DFT (PBEsol) predicts that In2ZnPd3 (110) (space group P4/mmm) (slab thickness = 11.2 Å) has a work function Φ of 4.65 eV.